DFT-LDA predicts that AsIn3P2 in I4/mmm has a density of states within about 0.2 eV of the Fermi level of 0.533 states/eV per atom.
r²SCAN gives NiReSn in F-43m a density of states within about 0.2 eV of the Fermi level of 0.435 states/eV per atom, a mean Fermi velocity of 4.835 10⁵ m/s, a spin polarisation near the Fermi level of 20.14 %, a shear modulus (Hill average) of 59.58 GPa, a Young's modulus (Hill average) of 159.2 GPa and an elastic constant C11 of 241.7 GPa.
BLYP predicts that Al4Ni in I4/m has a density of states within about 0.2 eV of the Fermi level of 0.410 states/eV per atom.
r²SCAN gives MoReTe4 in P-6m2 (at 6 GPa) a density of states within about 0.2 eV of the Fermi level of 0.568 states/eV per atom.
BEEF-vdW predicts that As3B2BiIn2 in Fmm2 has a density of states within about 0.2 eV of the Fermi level of 0.437 states/eV per atom.
DFT-LDA gives HfNiSi3 in P2/m a density of states within about 0.2 eV of the Fermi level of 0.184 states/eV per atom.
SCAN predicts that CoMn3Ta2 in R-3m has a density of states within about 0.2 eV of the Fermi level of 0.991 states/eV per atom.
DFT-LDA predicts that Co4NbRu in F-43m has a density of states within about 0.2 eV of the Fermi level of 1.658 states/eV per atom, a spin polarisation near the Fermi level of -35.74 % and a largest spin moment on one atom of 0.775 μB.
OFR2 gives Ta3Zn in Pm-3n (with the lattice vectors of Ta3Au) (remark: doubtful) a density of states within about 0.2 eV of the Fermi level of 1.343 states/eV per atom.
GGA-PBEsol gives AlGeSc in Cmcm a density of states within about 0.2 eV of the Fermi level of 0.306 states/eV per atom.
M11-L predicts that Ca3Pt4Y in I4/mmm (+1.5% uniaxial strain parallel to [001]) has a density of states within about 0.2 eV of the Fermi level of 0.348 states/eV per atom.
optB88-vdW gives Cs2NaAgF6 in Fm-3m (remark: doubtful: the average over energy may be far from the value at the Fermi level itself, and can even change the other way) a density of states within about 0.2 eV of the Fermi level of 0.941 states/eV per atom.
OFR2 gives HgPbSSe in P2/m a density of states within about 0.2 eV of the Fermi level of 0.247 states/eV per atom.
HSE predicts that Ge2SiTi6 in P-62m has a density of states within about 0.2 eV of the Fermi level of 0.384 states/eV per atom, a shear modulus (Hill average) of 87.70 GPa, a Young's modulus (Hill average) of 220.0 GPa, an elastic constant C11 of 281.5 GPa, an elastic constant C12 of 87.48 GPa and an elastic constant C13 of 107.9 GPa.
HSE predicts that AlAu in P21/m (+1.5% uniaxial strain parallel to [001]) has a density of states within about 0.2 eV of the Fermi level of 0.206 states/eV per atom.
r²SCAN predicts that C4Nb4Zr in I4/m has a density of states within about 0.2 eV of the Fermi level of 0.441 states/eV per atom.
DFT-LDA gives B8CrMn in P2/m a density of states within about 0.2 eV of the Fermi level of 0.267 states/eV per atom, a spin polarisation near the Fermi level of 28.94 % and a largest spin moment on one atom of 0.406 μB.
HSE gives Ti2Nb2IrCu in P4/mmm (on the lattice of Zr2Ti2IrCu) a density of states within about 0.2 eV of the Fermi level of 0.767 states/eV per atom.
HSE gives fluorite-type O2Pb (at 4.5 GPa) a density of states within about 0.2 eV of the Fermi level of 0.134 states/eV per atom.
revTPSS gives Al2Au2C3 in R3m a density of states within about 0.2 eV of the Fermi level of 0.414 states/eV per atom.
GGA-PBEsol predicts that ordered Zr0.75Ti0.25As in P3m1 has a density of states within about 0.2 eV of the Fermi level of 0.335 states/eV per atom, a shear modulus (Hill average) of 72.05 GPa, a Young's modulus (Hill average) of 182.3 GPa, an elastic constant C11 of 188.1 GPa, an elastic constant C12 of 89.26 GPa and an elastic constant C13 of 99.85 GPa.
GGA-PBEsol gives O6Pb2TaTi in P4/mmm a density of states within about 0.2 eV of the Fermi level of 0.300 states/eV per atom, a spin polarisation near the Fermi level of 16.08 % and a largest spin moment on one atom of 0.341 μB.
rMS-RPBEl gives P2Rh2Y in P4/nmm a density of states within about 0.2 eV of the Fermi level of 0.449 states/eV per atom.
HSE predicts that INiSr2 in P21/m has a density of states within about 0.2 eV of the Fermi level of 0.283 states/eV per atom.
GGA-PBEsol gives TiPdAu in I4mm (-2% uniaxial strain along [110]) a density of states within about 0.2 eV of the Fermi level of 0.508 states/eV per atom, a mean Fermi velocity of 3.699 10⁵ m/s, an energy relative to the unstrained cell of 5.641 meV/atom and a uniaxial stress, positive in tension of -5.384 GPa.
SOGGA11 predicts that Ba2CuO6U in Fm-3m has a density of states within about 0.2 eV of the Fermi level of 0.729 states/eV per atom.
HSE gives Ge4Ni3Sr2Zn in P-4m2 a density of states within about 0.2 eV of the Fermi level of 0.325 states/eV per atom.
DFT-LDA gives Ga3Ir2Mg2 in C2/m (+2.4% biaxial strain parallel to (001)) a density of states within about 0.2 eV of the Fermi level of 0.390 states/eV per atom.
r²SCAN+SOC gives Ba2IrSe6Sr in Fm-3m (remark: doubtful: a missing or small moment may come from starting with too little spin, or none) a density of states within about 0.2 eV of the Fermi level of 1.056 states/eV per atom.
r²SCAN gives hexagonal FeGe in P6/mmm (+1.5% uniaxial strain along [0001]) a density of states within about 0.2 eV of the Fermi level of 0.519 states/eV per atom, a spin polarisation near the Fermi level of 1.13 %, a largest spin moment on one atom of 2.394 μB, an energy relative to the unstrained cell of 2.065 meV/atom and a uniaxial stress, positive in tension of 3.147 GPa. In the lab, unstrained FeGe (hexagonal, P6/mmm) shows an ordered moment of 1.7 μB (for Fe, neutron diffraction).
GGA-PBEsol predicts that Ge5SiTi2Zr in C2 has a density of states within about 0.2 eV of the Fermi level of 0.447 states/eV per atom.
rev-vdW-DF2 predicts that P in I4/mmm has a density of states within about 0.2 eV of the Fermi level of 0.607 states/eV per atom.